- HgCd3Ge2Si2P8 (#81): r²SCAN formation energy -0.19 eV/atom
- LaSc4GeN3 (#63): r²SCAN density ρ 4.90 g/cm^3, energy relative to competing phases 44 meV/atom, crystal binding energy relative to isolated atoms 5.95 eV/atom, D(E_F) 0.33 per eV per atom
- In3SnTe3I2 (#156): HSE theoretical min. direct gap 1.26 eV, theoretical E_g (with SOC) 1.11 eV
- ordered In0.5Ga0.5Sb (#26), (100) face: r2SCAN+rVV10 E_surf 0.53 J/m2